{"compound": "Hg5Bi2", "space_group": "R-3m", "method": "r2SCAN+rVV10", "mean atomic volume [Å³ per atom]": 26.3}
{"compound": "Sr4Re6O19", "space_group": "I23", "method": "DFT-r2SCAN", "mean atomic volume [Å³ per atom]": 13.5}
{"compound": "In7GaSe8", "space_group": "P6_3mc", "method": "DFT-r2SCAN", "mean atomic volume [Å³ per atom]": 30.2}
{"compound": "Sc3Pt4Zn", "space_group": "P4/mmm", "method": "DFT-r2SCAN", "mean atomic volume [Å³ per atom]": 16.8}
{"compound": "IrSiS", "space_group": "P2_1/c", "method": "DFT-HSE06", "mean atomic volume [Å³ per atom]": 15.5}
{"compound": "Lu4CON2", "space_group": "R-3m", "method": "DFT-r2SCAN", "mean atomic volume [Å³ per atom]": 13.8}
{"compound": "PdPtS2", "space_group": "Pmna", "method": "DFT-r2SCAN", "mean atomic volume [Å³ per atom]": 18.8}
{"compound": "K3Na3Bi2", "space_group": "P-3m1", "method": "r2SCAN+rVV10", "mean atomic volume [Å³ per atom]": 36.4}